[r2SCAN] trigonal Mo3W2Nb4 in P-3m1, #164, -1% (0001) biaxial strain (remark: doubtful): electronic density of states near the Fermi level (within about 0.2 eV) = 0.544 states/eV per atom